Simulation summary

We ran PBEsol ΔSCF on r2SCAN+rVV10 geometries on a surface Al atom (bonded to 5 O; 0.7 Å below the adsorbate-free surface's top heavy atom) beside reacted AlEt3 (split into C2H5Al (on O) and 2 × C2H5 (on Al)) on clean α-Al2O3(0001) surface (areal coverage of 0.73 per square nanometer) (remark: its lab check passed, but had no case like this; its calibration, in a metal, may not carry over; other products may be lower) and found that its Al 2p3/2 XPS binding energy referred to the vacuum level of the surface before adsorption and calibrated to a single measured peak is 78.48 eV.